Simulation summary

pristine (010) facet of β-phase Ga$_{2}$O$_{3}$, surface Ga atom (bonded to 3 O, and to F of the adsorbate; 0.1 Å below the adsorbate-free surface's top heavy atom; Ga-O 1.76 to 1.87 Å, Ga-adsorbate F 1.97 Å) beside reacted HF (split into F (on Ga) and H (on O)), coverage 0.73 per nm² by HSE06 ΔSCF on r2SCAN+rVV10 geometries (remark: its lab check passed, but had no case like this; the surface is metastable, as it has a lower form; other products may be lower) => E$_{B}$(Ga 2p3/2) − E$_{B}$(substrate Ga 2p3/2) 0.27 eV